First-principles data

- a-GaZnO (Ga:Zn = 5:1), Ga atom (bonded to 4 O; 1.99 Å from the defect) at an O vacancy (charge 0; the missing O was bonded to 3 Ga; nearest metals Ga at 1.5 Å, Ga at 1.5 Å, Ga at 2.0 Å, Ga at 3.2 Å and Zn at 3.3 Å): DFT-r2SCAN (remark: not checked against measurements; a learned potential made the glass; with the core hole its sign may differ) initial-state ΔBE(Ga 1s) vs. the Ga mean in the defect-free film -0.18 eV, defect-induced initial-state shift in the Ga 1s binding energy of the same atom -0.01 eV
- amorphous In-Ga-Zn-O (In:Ga:Zn = 2:1:1), Ga atom (bonded to 4 O; to 5 O without the defect; 2.17 Å from the defect) at an O vacancy (charge 0; the missing O was bonded to 2 In, 1 Ga and 1 Zn; nearest metals Ga at 2.2 Å, Zn at 2.2 Å, In at 2.3 Å, In at 2.6 Å and In at 3.0 Å): DFT-r2SCAN (remark: not checked against measurements; a learned potential made the glass; includes a lasting rearrangement of the glass; with the core hole its sign may differ) initial-state ΔBE(Ga 1s) vs. the Ga mean in the defect-free film 0.38 eV, defect-induced initial-state shift in the Ga 1s binding energy of the same atom 0.35 eV
- a-InGaO (In:Ga = 1:2), Ga atom (bonded to 4 O; 2.87 Å from the defect) at interstitial H (charge -1; as a hydroxyl; nearest metals Ga at 2.4 Å, In at 2.8 Å, Ga at 2.9 Å, Ga at 3.1 Å and Ga at 3.4 Å): DFT-r2SCAN (remark: not checked against measurements; a learned potential made the glass; metals trap two of the electrons, and in HSE06 such forms are almost never as stable as charge +1; without the cell's charged background, about 0.2 eV higher per unit of positive charge; with the core hole its sign may differ) initial-state ΔBE(Ga 1s) vs. the Ga mean in the defect-free film -0.12 eV, defect-induced initial-state shift in the Ga 1s binding energy of the same atom 0.14 eV
- amorphous In-Ga-Zn-O (In:Ga:Zn = 4:1:1), Ga atom (bonded to 4 O; 2.38 Å from the defect) at interstitial H (charge -1; as a hydroxyl; nearest metals Ga at 2.4 Å, In at 2.7 Å, In at 2.7 Å, In at 2.9 Å and In at 3.1 Å): DFT-r2SCAN (remark: not checked against measurements; a learned potential made the glass; metals trap two of the electrons, and in HSE06 such forms are almost never as stable as charge +1; includes a lasting rearrangement of the glass; without the cell's charged background, about 0.2 eV higher per unit of positive charge; with the core hole its sign may differ) initial-state ΔBE(Ga 1s) vs. the Ga mean in the defect-free film 0.36 eV, defect-induced initial-state shift in the Ga 1s binding energy of the same atom 0.48 eV
- amorphous Ga-Zn oxide (Ga:Zn = 1:2), Ga atom (bonded to 4 O; 2.44 Å from the defect) at an O vacancy with one H 2.1 Å away (charge +1; as H on metal; the missing O was bonded to 3 Ga; the metals nearest to the vacant site are Ga at 1.9 Å, Ga at 2.2 Å, Ga at 2.4 Å, Zn at 2.6 Å and Zn at 2.7 Å): DFT-r2SCAN (remark: not checked against measurements; a learned potential made the glass; without the cell's charged background, about 0.2 eV higher per unit of positive charge; with the core hole its sign may differ) initial-state ΔBE(Ga 1s) vs. the Ga mean in the defect-free film -0.02 eV, defect-induced initial-state shift in the Ga 1s binding energy of the same atom 0.22 eV
- a-InGaO (In:Ga = 3:1), Ga atom (bonded to 4 O; 3.09 Å from the defect) at an O vacancy (charge +2; the missing O was bonded to 3 In; nearest metals In at 2.5 Å, In at 2.6 Å, In at 2.9 Å, Ga at 3.1 Å and In at 3.2 Å): DFT-r2SCAN (remark: not checked against measurements; a learned potential made the glass; includes a lasting rearrangement of the glass; without the cell's charged background, about 0.2 eV higher per unit of positive charge; with the core hole its sign may differ) initial-state ΔBE(Ga 1s) vs. the Ga mean in the defect-free film 0.07 eV, defect-induced initial-state shift in the Ga 1s binding energy of the same atom 0.15 eV
- a-InGaO (In:Ga = 2:1), Ga atom (bonded to 6 O; 2.55 Å from the defect) at interstitial H (charge -1; as a hydroxyl; nearest metals Ga at 2.6 Å, In at 2.7 Å, In at 2.7 Å, In at 2.8 Å and Ga at 3.0 Å): DFT-r2SCAN (remark: not checked against measurements; a learned potential made the glass; it may ionize in a larger cell; metals trap two of the electrons, and in HSE06 such forms are almost never as stable as charge +1; without the cell's charged background, about 0.2 eV higher per unit of positive charge; with the core hole its sign may differ) initial-state ΔBE(Ga 1s) vs. the Ga mean in the defect-free film -0.04 eV, defect-induced initial-state shift in the Ga 1s binding energy of the same atom 0.26 eV
- amorphous In-Ga-Zn-O (In:Ga:Zn = 3:2:1), Ga atom (bonded to 4 O; to 5 O without the defect; 2.36 Å from the defect) at an O vacancy holding two H (charge +2; as one H on metal and a hydroxyl; the missing O was bonded to 3 In and 1 Ga; nearest metals In at 2.1 Å, In at 2.2 Å, Ga at 2.4 Å, In at 2.4 Å and Ga at 3.7 Å): DFT-r2SCAN (remark: not checked against measurements; a learned potential made the glass; without the cell's charged background, about 0.2 eV higher per unit of positive charge; with the core hole its sign may differ) initial-state ΔBE(Ga 1s) vs. the Ga mean in the defect-free film 0.22 eV, defect-induced initial-state shift in the Ga 1s binding energy of the same atom 0.24 eV
- amorphous In-Ga-Zn oxide (In:Ga:Zn = 1:2:1), Ga atom (bonded to 4 O; 3.49 Å from the defect) at an O vacancy with two H 2.2 and 4.7 Å away (charge +2; as one H on metal and a hydroxyl; the missing O was bonded to 2 In, 1 Ga and 1 Zn; the metals nearest to the vacant site are Zn at 2.0 Å, Ga at 2.1 Å, In at 2.5 Å, In at 2.9 Å and Ga at 3.2 Å): DFT-r2SCAN (remark: not checked against measurements; a learned potential made the glass; without the cell's charged background, about 0.2 eV higher per unit of positive charge; with the core hole its sign may differ) initial-state ΔBE(Ga 1s) vs. the Ga mean in the defect-free film -0.45 eV, defect-induced initial-state shift in the Ga 1s binding energy of the same atom 0.01 eV
- amorphous Ga2O3, Ga atom (bonded to 4 O; to 5 O without the defect; 3.84 Å from the defect) at an O vacancy (charge 0; the missing O was bonded to 4 Ga; nearest metals Ga at 1.2 Å, Ga at 1.7 Å, Ga at 2.2 Å, Ga at 2.5 Å and Ga at 3.5 Å): DFT-r2SCAN (remark: not checked against measurements; a learned potential made the glass; with the core hole its sign may differ) initial-state ΔBE(Ga 1s) vs. the Ga mean in the defect-free film 0.10 eV, defect-induced initial-state shift in the Ga 1s binding energy of the same atom 0.11 eV
- amorphous In-Ga-Zn-O (In:Ga:Zn = 1:3:6), Ga atom (bonded to 4 O; to 5 O without the defect; 2.26 Å from the defect) at an O vacancy holding one H (charge +1; as H on metal; the missing O was bonded to 1 Ga and 3 Zn; nearest metals Zn at 1.6 Å, Ga at 2.3 Å, Zn at 2.5 Å, Ga at 3.0 Å and Zn at 3.2 Å): DFT-r2SCAN (remark: not checked against measurements; a learned potential made the glass; without the cell's charged background, about 0.2 eV higher per unit of positive charge; with the core hole its sign may differ) initial-state ΔBE(Ga 1s) vs. the Ga mean in the defect-free film 0.44 eV, defect-induced initial-state shift in the Ga 1s binding energy of the same atom 0.29 eV
- a-GaZnO (Ga:Zn = 1:1), Ga atom (with a share of the trapped electrons; neighbours O at 1.89, 1.93 and 1.98 Å; nearest metal Ga at 2.54 Å; 1.55 Å from the defect) at an O vacancy (charge 0; the missing O was bonded to 2 Ga and 1 Zn; nearest metals Ga at 1.5 Å, Ga at 1.7 Å, Zn at 2.5 Å, Ga at 3.5 Å and Ga at 3.8 Å): DFT-r2SCAN (remark: not checked against measurements; a learned potential made the glass; with the core hole its sign may differ) initial-state ΔBE(Ga 1s) vs. the Ga mean in the defect-free film 0.47 eV, defect-induced initial-state shift in the Ga 1s binding energy of the same atom 0.27 eV
- amorphous InGaZnO4, Ga atom (with a share of the trapped electrons; neighbours O at 1.89, 1.92 and 2.00 Å; nearest metal Zn at 2.60 Å; 1.37 Å from the defect) at an O vacancy holding one H (charge -1; as H on metal; the missing O was bonded to 2 Ga and 1 Zn; nearest metals Ga at 1.4 Å, Zn at 1.9 Å, Ga at 2.3 Å, Ga at 3.0 Å and Zn at 3.4 Å): DFT-r2SCAN (remark: not checked against measurements; a learned potential made the glass; it may ionize in a larger cell; metals trap two of the electrons, and in HSE06 such forms are almost never as stable as charge +1; without the cell's charged background, about 0.2 eV higher per unit of positive charge; with the core hole its sign may differ) initial-state ΔBE(Ga 1s) vs. the Ga mean in the defect-free film -0.38 eV, defect-induced initial-state shift in the Ga 1s binding energy of the same atom -0.27 eV
- amorphous In-Ga-Zn-O (In:Ga:Zn = 1:4:1), Ga atom (bonded to 4 O; 3.89 Å from the defect) at interstitial H (charge -1; as a hydroxyl; nearest metals Zn at 2.4 Å, Ga at 2.4 Å, Ga at 2.4 Å, Ga at 2.5 Å and Ga at 2.7 Å): DFT-r2SCAN (remark: not checked against measurements; a learned potential made the glass; metals trap two of the electrons, and in HSE06 such forms are almost never as stable as charge +1; includes a lasting rearrangement of the glass; without the cell's charged background, about 0.2 eV higher per unit of positive charge; with the core hole its sign may differ) initial-state ΔBE(Ga 1s) vs. the Ga mean in the defect-free film 0.10 eV, defect-induced initial-state shift in the Ga 1s binding energy of the same atom -0.10 eV
- amorphous In-Ga-Zn-O (In:Ga:Zn = 2:3:1), Ga atom (bonded to 4 O; 3.22 Å from the defect) at interstitial H (charge -1; as a hydroxyl; nearest metals Zn at 2.3 Å, Ga at 2.5 Å, In at 2.7 Å, In at 3.0 Å and Ga at 3.1 Å): DFT-r2SCAN (remark: not checked against measurements; a learned potential made the glass; it may ionize in a larger cell; metals trap two of the electrons, and in HSE06 such forms are almost never as stable as charge +1; includes a lasting rearrangement of the glass; without the cell's charged background, about 0.2 eV higher per unit of positive charge; with the core hole its sign may differ) initial-state ΔBE(Ga 1s) vs. the Ga mean in the defect-free film 0.14 eV, defect-induced initial-state shift in the Ga 1s binding energy of the same atom 0.09 eV
- amorphous Ga-Zn oxide (Ga:Zn = 2:1), Ga atom (bonded to 5 O; 2.48 Å from the defect) at interstitial H (charge +1; as a hydroxyl; nearest metals Ga at 2.5 Å, Ga at 2.6 Å, Ga at 2.7 Å, Zn at 2.9 Å and Ga at 2.9 Å): DFT-r2SCAN (remark: not checked against measurements; a learned potential made the glass; includes a lasting rearrangement of the glass; without the cell's charged background, about 0.2 eV higher per unit of positive charge; with the core hole its sign may differ) initial-state ΔBE(Ga 1s) vs. the Ga mean in the defect-free film 0.18 eV, defect-induced initial-state shift in the Ga 1s binding energy of the same atom 0.08 eV
- a-GaZnO (Ga:Zn = 1:5), Ga atom (bonded to 4 O; 2.95 Å from the defect) at an O vacancy holding one H (charge +1; as H on metal; the missing O was bonded to 4 Zn; nearest metals Zn at 1.9 Å, Zn at 2.0 Å, Zn at 2.0 Å, Zn at 2.4 Å and Zn at 3.1 Å): DFT-r2SCAN (remark: not checked against measurements; a learned potential made the glass; without the cell's charged background, about 0.2 eV higher per unit of positive charge; with the core hole its sign may differ) initial-state ΔBE(Ga 1s) vs. the Ga mean in the defect-free film -0.61 eV, defect-induced initial-state shift in the Ga 1s binding energy of the same atom -0.27 eV
- a-InGaO (In:Ga = 1:5), Ga atom (bonded to 4 O; 2.97 Å from the defect) at an O vacancy holding one H (charge +1; as H on metal; the missing O was bonded to 4 Ga; nearest metals Ga at 1.9 Å, Ga at 2.2 Å, Ga at 2.3 Å, Ga at 2.5 Å and Ga at 3.3 Å): DFT-r2SCAN (remark: not checked against measurements; a learned potential made the glass; without the cell's charged background, about 0.2 eV higher per unit of positive charge; with the core hole its sign may differ) initial-state ΔBE(Ga 1s) vs. the Ga mean in the defect-free film 0.49 eV, defect-induced initial-state shift in the Ga 1s binding energy of the same atom 0.06 eV
- amorphous In-Ga-Zn-O (In:Ga:Zn = 5:1:6), Ga atom (bonded to 4 O; 2.71 Å from the defect) at interstitial H (charge +1; as a hydroxyl; nearest metals Zn at 2.4 Å, Zn at 2.4 Å, In at 2.6 Å, Ga at 2.7 Å and In at 2.9 Å): DFT-r2SCAN (remark: not checked against measurements; a learned potential made the glass; without the cell's charged background, about 0.2 eV higher per unit of positive charge; with the core hole its sign may differ) initial-state ΔBE(Ga 1s) vs. the Ga mean in the defect-free film 0.15 eV, defect-induced initial-state shift in the Ga 1s binding energy of the same atom 0.18 eV
- a-InGaO (In:Ga = 1:1), Ga atom (bonded to 4 O; 3.96 Å from the defect) at two interstitial H from a split H2 (charge 0; as one H on metal and a hydroxyl; the metals nearest to either H are In at 1.8 Å, Ga at 2.3 Å, In at 2.7 Å, In at 2.7 Å and In at 2.8 Å): DFT-r2SCAN (remark: not checked against measurements; a learned potential made the glass; with the core hole its sign may differ) initial-state ΔBE(Ga 1s) vs. the Ga mean in the defect-free film -0.61 eV, defect-induced initial-state shift in the Ga 1s binding energy of the same atom -0.21 eV
- amorphous In-Ga-Zn-O (In:Ga:Zn = 1:1:4), Ga atom (bonded to 4 O; 3.76 Å from the defect) at an O vacancy (charge +2; the missing O was bonded to 4 Zn; nearest metals Zn at 1.9 Å, Zn at 2.0 Å, Zn at 2.2 Å, Zn at 2.5 Å and Zn at 3.4 Å): DFT-r2SCAN (remark: not checked against measurements; a learned potential made the glass; includes a lasting rearrangement of the glass; without the cell's charged background, about 0.2 eV higher per unit of positive charge; with the core hole its sign may differ) initial-state ΔBE(Ga 1s) vs. the Ga mean in the defect-free film 0.25 eV, defect-induced initial-state shift in the Ga 1s binding energy of the same atom 0.01 eV
- amorphous In-Ga-Zn-O (In:Ga:Zn = 3:1:1), Ga atom (bonded to 4 O; to 6 O without the defect; 2.65 Å from the defect) at interstitial H (charge -1; as a hydroxyl; nearest metals Ga at 2.5 Å, In at 2.6 Å, In at 2.6 Å, Ga at 2.6 Å and In at 3.1 Å): DFT-r2SCAN (remark: not checked against measurements; a learned potential made the glass; metals trap two of the electrons, and in HSE06 such forms are almost never as stable as charge +1; without the cell's charged background, about 0.2 eV higher per unit of positive charge; with the core hole its sign may differ) initial-state ΔBE(Ga 1s) vs. the Ga mean in the defect-free film 0.08 eV, defect-induced initial-state shift in the Ga 1s binding energy of the same atom 0.40 eV
- amorphous In-Ga-Zn-O (In:Ga:Zn = 5:1:3), Ga atom (bonded to 4 O; to 5 O without the defect; 3.37 Å from the defect) at interstitial H (charge -1; as a hydroxyl; nearest metals Zn at 2.3 Å, In at 2.6 Å, Ga at 2.8 Å, In at 2.9 Å and Zn at 3.0 Å): DFT-r2SCAN (remark: not checked against measurements; a learned potential made the glass; it may ionize in a larger cell; metals trap two of the electrons, and in HSE06 such forms are almost never as stable as charge +1; without the cell's charged background, about 0.2 eV higher per unit of positive charge; with the core hole its sign may differ) initial-state ΔBE(Ga 1s) vs. the Ga mean in the defect-free film -0.21 eV, defect-induced initial-state shift in the Ga 1s binding energy of the same atom 0.06 eV
- amorphous In-Ga-Zn oxide (In:Ga:Zn = 1:3:2), Ga atom (bonded to 4 O; 3.72 Å from the defect) at an O vacancy (charge +2; the missing O was bonded to 1 In, 1 Ga and 2 Zn; nearest metals Ga at 1.9 Å, Zn at 2.3 Å, Zn at 2.3 Å, In at 2.8 Å and Zn at 3.4 Å): DFT-r2SCAN (remark: not checked against measurements; a learned potential made the glass; without the cell's charged background, about 0.2 eV higher per unit of positive charge; with the core hole its sign may differ) initial-state ΔBE(Ga 1s) vs. the Ga mean in the defect-free film 0.18 eV, defect-induced initial-state shift in the Ga 1s binding energy of the same atom -0.17 eV